DFT results

## low-density a-InGaZnO4 model with ρ = 5.24 g·cm⁻³, Zn atom (neighbours O at 1.89, 1.90, 1.98 and 2.25 Å; nearest metal Ga at 2.70 Å; 4.62 Å from the defect) at an O vacancy (charge +1; the missing O was bonded to 1 In, 1 Ga and 1 Zn; nearest metals Ga at 1.5 Å, Zn at 2.0 Å, In at 2.4 Å, Zn at 3.0 Å and In at 3.6 Å)
HSE06 on r2SCAN geometries results
remark: a learned potential made the glass; this form is never the stable one in HSE06
net s spin on the atom (in its PAW sphere): 0.005 electrons
net p spin on the atom (in its PAW sphere): 0.004 electrons
net d spin on the atom (in its PAW sphere): 0.001 electrons